Relaxed structures from a DFT study of O3 adsorbed on bare Nb(110)

They can include metastable forms and reference structures, such as a clean host or a free molecule. Learned potentials proposed many of the starting structures, and made any amorphous part.

A slab (Nb64O3), relaxed in r2SCAN+rVV10 with the first 32 atoms held:
67
Lattice="11.4108 0 0 -3.8036 10.7582 0 0 0 24" pbc="T T F"
Nb 0.951 1.345 5
Nb 3.804 1.345 5
Nb 6.656 1.345 5
Nb 9.509 1.345 5
Nb 0 4.034 5
Nb 2.853 4.034 5
Nb 5.705 4.034 5
Nb 8.558 4.034 5
Nb -0.951 6.724 5
Nb 1.902 6.724 5
Nb 4.755 6.724 5
Nb 7.607 6.724 5
Nb -1.902 9.413 5
Nb 0.951 9.413 5
Nb 3.804 9.413 5
Nb 6.656 9.413 5
Nb 0 0 7.329
Nb 2.853 0 7.329
Nb 5.705 0 7.329
Nb 8.558 0 7.329
Nb -0.951 2.689 7.329
Nb 1.902 2.689 7.329
Nb 4.755 2.689 7.329
Nb 7.607 2.689 7.329
Nb -1.902 5.379 7.329
Nb 0.951 5.379 7.329
Nb 3.804 5.379 7.329
Nb 6.656 5.379 7.329
Nb -2.853 8.069 7.329
Nb 0 8.069 7.329
Nb 2.853 8.069 7.329
Nb 5.705 8.069 7.329
Nb 0.978 1.337 9.641
Nb -1.9 9.408 9.622
Nb 0.945 9.425 9.632
Nb 3.807 9.409 9.637
Nb 6.667 9.402 9.633
Nb 6.653 1.337 9.668
Nb 9.529 1.338 9.651
Nb 3.807 1.353 9.67
Nb -0.02 4.058 9.703
Nb 2.84 4.062 9.687
Nb 5.694 4.058 9.685
Nb 8.546 4.05 9.669
Nb -0.98 6.746 9.663
Nb 4.729 6.737 9.709
Nb 7.587 6.733 9.681
Nb 1.86 6.753 9.684
Nb -0.867 2.604 11.788
Nb 4.856 2.742 11.945
Nb 5.622 8.117 11.9
Nb 8.491 8.088 11.884
Nb -0.118 8.177 11.92
Nb 2.735 8.174 11.913
Nb -3.712 10.74 11.869
Nb -0.882 10.748 11.889
Nb 1.994 10.737 11.897
Nb 4.845 10.695 11.898
Nb 7.711 2.7 11.966
Nb 1.948 2.774 11.976
Nb 9.385 5.393 11.988
Nb 0.752 5.546 12.014
Nb 6.485 5.438 12.058
Nb 3.566 5.471 12.06
O 8.002 4.349 13.069
O 2.117 4.412 13.094
O 5.046 4.407 13.066

A slab (Nb64O3), relaxed in r2SCAN+rVV10 with the first 32 atoms held:
67
Lattice="11.4108 0 0 -3.8036 10.7582 0 0 0 24" pbc="T T F"
Nb 0.951 1.345 5
Nb 3.804 1.345 5
Nb 6.656 1.345 5
Nb 9.509 1.345 5
Nb 0 4.034 5
Nb 2.853 4.034 5
Nb 5.705 4.034 5
Nb 8.558 4.034 5
Nb -0.951 6.724 5
Nb 1.902 6.724 5
Nb 4.755 6.724 5
Nb 7.607 6.724 5
Nb -1.902 9.413 5
Nb 0.951 9.413 5
Nb 3.804 9.413 5
Nb 6.656 9.413 5
Nb 0 0 7.329
Nb 2.853 0 7.329
Nb 5.705 0 7.329
Nb 8.558 0 7.329
Nb -0.951 2.689 7.329
Nb 1.902 2.689 7.329
Nb 4.755 2.689 7.329
Nb 7.607 2.689 7.329
Nb -1.902 5.379 7.329
Nb 0.951 5.379 7.329
Nb 3.804 5.379 7.329
Nb 6.656 5.379 7.329
Nb -2.853 8.069 7.329
Nb 0 8.069 7.329
Nb 2.853 8.069 7.329
Nb 5.705 8.069 7.329
Nb 3.788 1.344 9.645
Nb 9.5 1.336 9.642
Nb 0.935 1.364 9.626
Nb 5.742 4.025 9.649
Nb 8.578 4.013 9.642
Nb 6.644 1.336 9.66
Nb -0.001 4.035 9.662
Nb 2.879 4.035 9.666
Nb -0.936 6.736 9.675
Nb 1.903 6.717 9.673
Nb 4.761 6.712 9.694
Nb 7.602 6.735 9.683
Nb -1.935 9.425 9.674
Nb 0.932 9.429 9.687
Nb 3.773 9.414 9.661
Nb 6.62 9.422 9.674
Nb 5.694 8.021 11.844
Nb 2.704 0.062 11.883
Nb 11.351 0.082 11.933
Nb -0.933 2.645 11.883
Nb 1.895 2.714 11.864
Nb 4.769 2.676 11.925
Nb 7.657 2.652 11.855
Nb 6.784 5.335 11.876
Nb 1.102 5.372 11.947
Nb -0.115 8.101 11.933
Nb 5.503 0.1 11.969
Nb 4.014 5.241 11.992
Nb -1.865 5.449 11.97
Nb 8.414 8.191 11.987
Nb 4.629 10.717 11.986
Nb 2.838 8.057 12.18
O -1.508 7.141 13.035
O 2.545 6.287 13.059
O 3.14 9.817 13.076

A slab (Nb64O3), relaxed in rev-vdW-DF2 with the first 32 atoms held:
67
Lattice="11.4062 0 0 -3.8021 10.7539 0 0 0 23.9904" pbc="T T F"
Nb 0.951 1.345 4.998
Nb 3.803 1.345 4.998
Nb 6.653 1.345 4.998
Nb 9.505 1.345 4.998
Nb 0 4.032 4.998
Nb 2.852 4.032 4.998
Nb 5.703 4.032 4.998
Nb 8.555 4.032 4.998
Nb -0.951 6.721 4.998
Nb 1.901 6.721 4.998
Nb 4.753 6.721 4.998
Nb 7.604 6.721 4.998
Nb -1.901 9.409 4.998
Nb 0.951 9.409 4.998
Nb 3.803 9.409 4.998
Nb 6.653 9.409 4.998
Nb 0 0 7.326
Nb 2.852 0 7.326
Nb 5.703 0 7.326
Nb 8.555 0 7.326
Nb -0.951 2.688 7.326
Nb 1.901 2.688 7.326
Nb 4.753 2.688 7.326
Nb 7.604 2.688 7.326
Nb -1.901 5.377 7.326
Nb 0.951 5.377 7.326
Nb 3.803 5.377 7.326
Nb 6.653 5.377 7.326
Nb -2.852 8.066 7.326
Nb 0 8.066 7.326
Nb 2.852 8.066 7.326
Nb 5.703 8.066 7.326
Nb 3.788 1.344 9.649
Nb 9.502 1.337 9.642
Nb 0.938 1.36 9.634
Nb 8.575 4.016 9.643
Nb 6.644 1.336 9.662
Nb 0 4.036 9.662
Nb 2.877 4.035 9.67
Nb 5.739 4.025 9.652
Nb -0.935 6.734 9.684
Nb 1.905 6.715 9.68
Nb 4.76 6.71 9.699
Nb 7.599 6.732 9.681
Nb -1.929 9.42 9.675
Nb 0.937 9.423 9.689
Nb 3.776 9.41 9.669
Nb 6.62 9.417 9.674
Nb 2.718 0.053 11.886
Nb 11.355 0.068 11.928
Nb -0.931 2.656 11.879
Nb 1.896 2.713 11.868
Nb 4.77 2.673 11.919
Nb 7.659 2.658 11.858
Nb 6.777 5.337 11.882
Nb 1.096 5.379 11.948
Nb 5.702 8.017 11.859
Nb -0.104 8.092 11.947
Nb 5.515 0.092 11.961
Nb 4.009 5.242 11.989
Nb -1.865 5.441 11.973
Nb 8.426 8.173 11.974
Nb 4.645 10.712 11.979
Nb 2.852 8.055 12.177
O 2.542 6.284 13.075
O -1.494 7.13 13.062
O 3.155 9.818 13.088

A slab (Nb64O3), relaxed in vdW-DF2 with the first 32 atoms held:
67
Lattice="11.7131 0 0 -3.9044 11.0433 0 0 0 24.636" pbc="T T F"
Nb 0.976 1.381 5.133
Nb 3.905 1.381 5.133
Nb 6.832 1.381 5.133
Nb 9.761 1.381 5.133
Nb 0 4.141 5.133
Nb 2.929 4.141 5.133
Nb 5.856 4.141 5.133
Nb 8.785 4.141 5.133
Nb -0.976 6.902 5.133
Nb 1.952 6.902 5.133
Nb 4.881 6.902 5.133
Nb 7.809 6.902 5.133
Nb -1.952 9.662 5.133
Nb 0.976 9.662 5.133
Nb 3.905 9.662 5.133
Nb 6.832 9.662 5.133
Nb 0 0 7.523
Nb 2.929 0 7.523
Nb 5.856 0 7.523
Nb 8.785 0 7.523
Nb -0.976 2.76 7.523
Nb 1.952 2.76 7.523
Nb 4.881 2.76 7.523
Nb 7.809 2.76 7.523
Nb -1.952 5.521 7.523
Nb 0.976 5.521 7.523
Nb 3.905 5.521 7.523
Nb 6.832 5.521 7.523
Nb -2.929 8.283 7.523
Nb 0 8.283 7.523
Nb 2.929 8.283 7.523
Nb 5.856 8.283 7.523
Nb 0.959 1.398 9.89
Nb 3.889 1.381 9.906
Nb 6.822 1.371 9.923
Nb 9.754 1.376 9.901
Nb -0.003 4.145 9.918
Nb 2.952 4.147 9.927
Nb 5.892 4.133 9.909
Nb 8.806 4.125 9.901
Nb -0.958 6.914 9.935
Nb 1.953 6.899 9.931
Nb 4.888 6.888 9.95
Nb 7.806 6.915 9.94
Nb -1.985 9.674 9.932
Nb 0.96 9.68 9.944
Nb 3.876 9.662 9.921
Nb 6.796 9.672 9.933
Nb 2.78 0.054 12.194
Nb 11.641 0.073 12.243
Nb -0.958 2.737 12.192
Nb 4.897 2.747 12.233
Nb 7.868 2.732 12.165
Nb 1.943 2.789 12.173
Nb 6.963 5.483 12.19
Nb 5.848 8.227 12.162
Nb 5.633 0.098 12.267
Nb 4.131 5.382 12.293
Nb 1.127 5.521 12.253
Nb -1.898 5.594 12.287
Nb -0.109 8.316 12.255
Nb 8.63 8.415 12.286
Nb 4.757 10.994 12.289
Nb 2.909 8.274 12.509
O 2.629 6.445 13.375
O -1.568 7.349 13.358
O 3.208 10.09 13.389
